DFT results

[HSE06 ΔSCF on r²SCAN geometries] amorphous InZnO_x (In/Zn = 2/1), O atom (neighbours In at 2.11 Å (which has 6 O), In at 2.11 Å (4 O), In at 2.12 Å (5 O), In at 2.44 Å (6 O); 2.63 Å from the defect) at interstitial H (charge -1; as H on metal; nearest metals In at 1.8 Å, In at 1.9 Å, In at 3.0 Å, In at 3.4 Å and Zn at 3.7 Å) (remark: not checked against measurements; a learned potential made the glass; usually not the lowest form at this charge; includes a lasting rearrangement of the glass; without the cell's charged background, about 0.2 eV higher per unit of positive charge): O 1s core-level shift (CLS) from the mean O binding energy in the pristine film = 0.12 eV
[PBEsol ΔSCF on HSE06 geometries] amorphous InGaZnO4 with an amorphous Al2O3 overlayer, O atom (bonded to 1 S at 1.71 Å, 1 Al at 1.84 Å and 1 In at 2.15 Å; bonded to the added S; at the interface) at an O vacancy with added S (charge +2; 0.7 Å into the amorphous InGaZnO4 from the interface) in a stack (remark: atoms' shifts narrowly missed their lab check; one small model of the interface; includes a wider rearrangement of the stack; atoms move off their sites): defect-induced shift in the O 1s binding energy of the same atom = 2.20 eV, O 1s chemical shift due to initial-state effects, relative to the same atom in the defect-free system = 1.91 eV, contribution of final-state screening to the oxygen 1s XPS shift compared with the same atom without the defect = 0.29 eV
[LAK ΔSCF on r²SCAN geometries] amorphous InGaO_x (In/Ga = 1/1), O atom (neighbours Ga at 1.93 Å (which has 4 O), In at 2.12 Å (4 O), In at 2.18 Å (5 O), In at 2.42 Å (6 O); 2.65 Å from the defect) at an O vacancy with one H 4.3 Å away (charge -1; as H on metal; the missing O was bonded to 1 In and 2 Ga; the metals nearest to the vacant site are Ga at 1.6 Å, Ga at 1.7 Å, In at 1.8 Å, Ga at 2.7 Å and Ga at 4.2 Å) (remark: not checked against measurements; a learned potential made the glass; metals trap two of the electrons, and in HSE06 such forms are almost never as stable as charge +1; without the cell's charged background, about 0.2 eV higher per unit of positive charge): O 1s core-level shift (CLS) from the mean O binding energy in the pristine film = 0.40 eV
[HSE06 ΔSCF on r²SCAN geometries] amorphous GaZnO_x (Ga/Zn = 1/2), O atom (neighbours Ga at 1.87 Å (which has 4 O), Ga at 1.88 Å (4 O), Ga at 1.91 Å (4 O)), quenched sample no. 3, free of defects (remark: not checked against measurements; a learned potential made the glass): O 1s core-level shift (CLS) from the mean O binding energy in the pristine film = 1.09 eV
[r²SCAN ΔSCF on HSE06 geometries] amorphous In3GaZn2O8 with an amorphous Al2O3 overlayer, O atom (bonded to 2 Al at 1.82 to 1.91 Å, 1 In at 2.16 Å and 1 Zn at 2.18 Å; 2.5 Å from the defect's centre; 0.6 Å into the amorphous Al2O3 from the interface) at an O vacancy (charge +2; 0.4 Å into the amorphous Al2O3 from the interface) in a stack (remark: atoms' shifts narrowly missed their lab check; one small model of the interface; includes a wider rearrangement of the stack): defect-induced shift in the O 1s binding energy of the same atom = 0.48 eV
[r²SCAN ΔSCF] monoclinic HfO2 (No. 14), zirconium-lutetium pair (ZrHf–LuHf), charge -1, atom: O with 1 Zr at 2.00 Å, 1 Hf at 2.09 Å and 1 Lu at 2.15 Å, 2.0 Å from the defect (remark: such values missed their lab check): O 1s core-level shift relative to the same site in the perfect crystal = -0.52 eV, O 1s XPS chemical shift vs. the mean of all oxygen sites in the defect-free crystal = -0.77 eV, O 1s BE shift due to initial-state effects, relative to the same lattice site in the pristine bulk = -0.49 eV, final-state contribution to the O 1s core-level shift relative to the same site in the perfect crystal = -0.03 eV
[LAK ΔSCF on r²SCAN geometries] amorphous oxide with a metal composition of In:Ga:Zn = 2:3:1, O atom (neighbours Ga at 1.76 Å (which has 3 O), In at 2.06 Å (6 O), Zn at 2.17 Å (5 O); 3.11 Å from the defect) at an O vacancy (charge +2; the missing O was bonded to 2 In and 2 Ga; nearest metals Ga at 2.4 Å, In at 2.5 Å, Ga at 2.6 Å, In at 2.9 Å and In at 3.6 Å) (remark: not checked against measurements; a learned potential made the glass; without the cell's charged background, about 0.2 eV higher per unit of positive charge): O 1s core-level shift (CLS) from the mean O binding energy in the pristine film = 0.11 eV
[LAK ΔSCF on r²SCAN geometries] amorphous InGaO_x (In/Ga = 2/1), O atom (neighbours In at 2.08 Å (which has 4 O), In at 2.23 Å (5 O), In at 2.24 Å (6 O); 3.19 Å from the defect) at interstitial H (charge -1; as H on metal; nearest metals In at 1.8 Å, In at 2.0 Å, In at 2.1 Å, Ga at 3.2 Å and In at 3.5 Å) (remark: not checked against measurements; a learned potential made the glass; usually not the lowest form at this charge; without the cell's charged background, about 0.2 eV higher per unit of positive charge): O 1s core-level shift (CLS) from the mean O binding energy in the pristine film = -0.07 eV
[r²SCAN ΔSCF] a-InGaZnO4 (low density, 4.75 g/cc), O atom (neighbours Zn at 1.90 Å (which has 4 O), Zn at 1.95 Å (4 O), In at 2.08 Å (5 O), Zn at 2.15 Å (3 O); 3.63 Å from the defect) at an O vacancy with one H 4.3 Å away (charge +1; as H on metal; the missing O was bonded to 2 In and 1 Ga; the metals nearest to the vacant site are Ga at 1.9 Å, In at 2.4 Å, In at 2.9 Å, Zn at 3.3 Å and Zn at 4.0 Å) (remark: not checked against measurements; a learned potential made the glass; without the cell's charged background, about 0.2 eV higher per unit of positive charge): O 1s core-level shift (CLS) from the mean O binding energy in the pristine film = -0.20 eV
[LAK ΔSCF on r²SCAN geometries] amorphous InGaO_x (In/Ga = 1/2), O atom (neighbours Ga at 1.82 Å (which has 4 O), In at 2.12 Å (6 O), In at 2.15 Å (6 O)), quenched sample no. 6, free of defects (remark: not checked against measurements; a learned potential made the glass): O 1s core-level shift (CLS) from the mean O binding energy in the pristine film = -0.75 eV
[r²SCAN ΔSCF on r²SCAN+rVV10 geometries] β-Si3N4(10-10) (4.5 NH2/nm², 4.5 NH/nm²), O atom (in C5H7O2, which has no bond to the surface; bonded to C; accepting 3 H bonds from N; one of 2 alike) of reacted acetylacetone (enol) (split into C5H7O2 (with no bond to the surface) and H (on N)), surface coverage 0.76 nm⁻² (remark: not checked against measurements; other products may be lower): shift in oxygen 1s binding energy from that of oxygen bonded to carbon in acetylacetone vapor = -2.33 eV, initial-state part of the O 1s shift (relative to O bonded to C in gaseous Hacac) = -1.08 eV, ΔBE_fs(O 1s) relative to O bonded to C in gas-phase Hacac = -1.25 eV
[r²SCAN ΔSCF on HSE06 geometries] SiO2 on 4H-SiC(0001) and (000-1), O atom (bonded to 1 H at 1.02 Å and 2 Si at 1.76 to 1.81 Å; bonded to the added H; 2.7 Å into the amorphous SiO2 from the interface at the Si face (0001) of 4H-SiC) at an O vacancy with added 2 H (charge +2; 1.2 Å into the amorphous SiO2 from the interface at the Si face (0001) of 4H-SiC) in a stack (remark: atoms' shifts narrowly missed their lab check; one small model of the interface; the passivant doesn't stay bonded at the defect): defect-induced shift in the O 1s binding energy of the same atom = 2.83 eV